Calculated properties

trigonal ordered W$_{0.5}$Mo$_{0.5}$N (P3m1), substitutional manganese on the molybdenum site ($\mathrm{Mn_{Mo}}$) (site 2 of 2), substitution level 1/8
functional: PBE
density of states N(E) averaged over approximately E$_{F}$ ± 0.4 eV: 0.385 states/eV per atom
spin polarization around the Fermi energy: 3.37 %
net spin magnetization integrated over the cell: 2.719 μ_B
largest local spin magnetic moment μ$_{spin}$: 3.264 μ_B

rock-salt aluminum arsenide, neutral vacant arsenic site ($\mathrm{Va_{As}}$), supercell of 54 atoms
functional: optB88-vdW
density of states N(E) averaged over approximately E$_{F}$ ± 0.4 eV: 0.295 states/eV per atom

orthorhombic BaFe$_{2}$S$_{3}$ (Cmcm)
functional: PBE
density of states N(E) averaged over approximately E$_{F}$ ± 0.4 eV: 0.656 states/eV per atom

A15 trivanadium silicide, substitutional manganese on the vanadium site ($\mathrm{Mn_{V}}$), substitution level 1/24
functional: PBEsol
density of states N(E) averaged over approximately E$_{F}$ ± 0.4 eV: 1.180 states/eV per atom